Simulation summary

PBEsol run on Li3PtGe3 (P-4m2) finished: logarithmic mean energy of the phonons that couple = 13.1 meV, product of λ and the phonons' mean square energy = 153 meV²
r2SCAN run on magnesium titanium boride (Mg₂TiB₆) (P6/mmm, No. 191), spin-orbit: if heavy finished: logarithmic mean energy of the phonons that couple = 61.4 meV, London penetration depth without defects in r2SCAN, with any correction for spin-orbit coupling = 50 nm, coherence length without defects in r2SCAN, with any correction for spin-orbit coupling = 128 nm, spread of the superconducting gap over the Fermi surface in r2SCAN, with any correction for spin-orbit coupling = 258 %, product of λ and the phonons' mean square energy in r2SCAN, with any correction for spin-orbit coupling = 2285 meV²
r2SCAN run on titanium aluminum carbide (TiAl₄C₄) (P3̄m1, No. 164), spin-orbit: if heavy finished: logarithmic mean energy of the phonons that couple = 35.0 meV, product of λ and the phonons' mean square energy in r2SCAN, with any correction for spin-orbit coupling = 655 meV²
PBEsol run on Mo3Tc2Si3 (I4/m) finished: logarithmic mean energy of the phonons that couple = 17.4 meV, London penetration depth without defects = 103 nm, coherence length without defects = 8 nm, spread of the superconducting gap over the Fermi surface = 39 %, product of λ and the phonons' mean square energy = 485 meV²